Simulation summary

a single Au adatom on Cu(111) under 1.5% of biaxial compression by r2SCAN+rVV10 -> distance to the nearest Cu atom (at the easiest hop's saddle) 2.45 Å, height above the clean surface's outermost atom (at the easiest hop's saddle) 2.00 Å, Bader charge (at the easiest hop's saddle) -0.30 e, magnitude of its Hirshfeld spin moment (at the easiest hop's saddle) 0.00 μB